Formula & Symmetry & Case & Functional & Remark & Defect formation energy [eV] \\
\hline
chromium rhodium selenide (CrRh2Se4) & #2 & neutral Rh-site vacancy (V_Rh), 28-atom cell, chemical potentials of the pure elements & DFT (PBEsol) & - & 0.30 \\
Ag7Cu & P-1 & neutral Ag vacancy (site 4 of 4), 24-atom cell, Cu-rich & r2SCAN meta-GGA & - & 0.90 \\
Cd2OS & #156 & neutral interstitial Cd (Cd_i), 36-atom cell, chemical potentials of the pure elements & DFT (PBEsol) & doubtful & 1.00 \\
intermetallic NiAg2Cu5 & #47 & neutral interstitial C atom (C_i), 32-atom cell, chemical potentials of the pure elements & HSE06 hybrid DFT & doubtful: it includes the strain energy of another functional's geometry & 1.57 \\
GaN & P42/mnm & neutral N vacancy, 32-atom cell, Ga-rich & r2SCAN+rVV10 & - & 3.05 \\
cadmium tin sulfide (CdSnS2) & #123 & neutral interstitial Cd (Cd_i), 32-atom cell, chemical potentials of the pure elements & r2SCAN meta-GGA & doubtful: it includes the strain energy of another functional's geometry & 2.34 \\
ordered InP0.2As0.2Sb0.6 & #44 & neutral Sb-site vacancy (V_Sb) (site 1 of 3), 30-atom cell, chemical potentials of the pure elements & SG4 & doubtful: it includes the strain energy of another functional's geometry & 2.12 \\
zirconium iridium arsenide (ZrIrAs) & #157 & neutral As-site vacancy (V_As) (next to 6 Ir and 3 Zr), 27-atom cell, chemical potentials of the pure elements & HSE06 hybrid DFT & doubtful: it includes the strain energy of another functional's geometry & 0.01 \\
Co6Ni3Cu & Amm2 & neutral Ni vacancy (next to 8 Co, 2 Cu and 2 Ni), 30-atom cell, from the pure elements & vdW-DF-C09 & doubtful: it includes the strain energy of another functional's geometry & 2.15 \\
ordered Hg0.5Zn0.5Te & #1 & neutral Te-site vacancy (V_Te) (site 1 of 6), 24-atom cell, chemical potentials of the pure elements & DFT-LDA & doubtful: it includes the strain energy of another functional's geometry & 2.24 \\
Ga5Al2As6Sb & Cm & neutral Ga-on-Al antisite (next to 4 As), 42-atom cell, from the pure elements & rev-vdW-DF2 & doubtful: it includes the strain energy of another functional's geometry & 0.45 \\
Gd2SCl4 & #15 & neutral S on the Cl site (S_Cl) (next to 2 Gd), 28-atom cell, chemical potentials of the pure elements & PET-OMat-S (machine-learned potential) & - & 2.49 \\
intermetallic MoCo5 & #167 & neutral Co on the Mo site (Co_Mo), molybdenum-rich, 36 atoms/cell & r2SCAN+rVV10 & doubtful: it includes the strain energy of another functional's geometry & -0.79 \\
magnesium hafnium nitride (MgHf4N5) & #87 & neutral interstitial N (N_i), 30-atom cell, chemical potentials of the pure elements & PET-OMAD-S (machine-learned potential) & - & 3.54 \\
Ga5AlAs2Sb4 & #6 & neutral Sb-site vacancy (V_Sb) (site 3 of 4), 24-atom cell, chemical potentials of the pure elements & HSE06 hybrid DFT & doubtful: it includes the strain energy of another functional's geometry & 3.07 \\
barium platinum gold phosphide (Ba6PtAu2P) & #146 & neutral Au on the P site (Au_P), 40-atom cell, chemical potentials of the pure elements & HSE06 hybrid DFT & doubtful: it includes the strain energy of another functional's geometry & 0.70 \\
intermetallic La2Zn4Ga3Sn & #115 & neutral interstitial Zn (Zn_i), 30-atom cell, chemical potentials of the pure elements & r2SCAN meta-GGA & - & 2.18 \\
Pb4Cd3S5Te2 & #1 & neutral Te on the Pb site (Te_Pb) (site 2 of 4), 28-atom cell, chemical potentials of the pure elements & MACE-MPA-0 (machine-learned potential) & - & 1.32 \\
tantalum molybdenum nitride (TaMo4N5) & #38 & neutral Mo-site vacancy (V_Mo) (site 4 of 4), 50-atom cell, chemical potentials of the pure elements & HSE06 hybrid DFT & doubtful: it includes the strain energy of another functional's geometry & -0.84 \\
Ga4Al3P3As4 & #160 & neutral As-site vacancy (V_As) (site 3 of 4), 42-atom cell, chemical potentials of the pure elements & PET-OMat-S (machine-learned potential) & - & 3.40 \\
Cd6SSe3Te2 & #6 & neutral Cd-site vacancy (V_Cd) (site 5 of 6), 24-atom cell, chemical potentials of the pure elements & HSE06 hybrid DFT & doubtful: it includes the strain energy of another functional's geometry & 4.06 \\
ScZn2 & P6/mmm & neutral Zn-on-Sc antisite, 36-atom cell, Sc-rich & mBEEF & doubtful: it includes the strain energy of another functional's geometry & 2.21 \\
Hf3GaN & Cmcm & neutral H interstitial, 30-atom cell, from the pure elements & PET-MAD-S 1.6 (machine-learned potential) & - & -0.40 \\
hafnium tungsten molybdenum silicide (HfWMo2Si8) & #65 & neutral Si-site vacancy (V_Si) (next to 4 Mo, 5 Si and 1 W), 24-atom cell, chemical potentials of the pure elements & DFT (PBEsol) & - & 3.20 \\
hafnium chromium aluminum carbide (Hf3CrAl2C2) & #156 & neutral Al-site vacancy (V_Al) (12-fold site), 32-atom cell, chemical potentials of the pure elements & mBEEF & doubtful: it includes the strain energy of another functional's geometry & 3.02 \\
YScCSe & #186 & neutral Se-site vacancy (V_Se), 32-atom cell, chemical potentials of the pure elements & DFT-LDA & doubtful: it includes the strain energy of another functional's geometry & 4.01 \\
LaCu4AsP2 & #129 & neutral Cu on the La site (Cu_La), 32-atom cell, chemical potentials of the pure elements & r2SCAN meta-GGA & - & 4.67 \\
Hf3Zr3Nb2N8 & C2/m & neutral Nb vacancy, 48-atom cell, from the pure elements & HSE06 hybrid DFT & doubtful: it includes the strain energy of another functional's geometry & 0.77 \\
titanium ruthenium antimonide (Ti5Ru6Sb) & #71 & neutral Ti-site vacancy (V_Ti) (site 3 of 3), 24-atom cell, chemical potentials of the pure elements & MACE-MPA-0 (machine-learned potential) & - & 3.24 \\
MgZnO2 & Pmm2 & neutral O vacancy (site 2 of 6), 32-atom cell, from the pure elements & r2SCAN meta-GGA & - & 4.65 \\
intermetallic RhIn4 & #10 & neutral interstitial In (In_i), indium-rich, 30 atoms/cell & HSE06 hybrid DFT & doubtful: it includes the strain energy of another functional's geometry & 0.62 \\
ordered Zr1.5Ti1.5TaSi4 & #6 & neutral Ti-site vacancy (V_Ti) (site 3 of 3), 32-atom cell, chemical potentials of the pure elements & MACE-MPA-0 (machine-learned potential) & - & 2.96 \\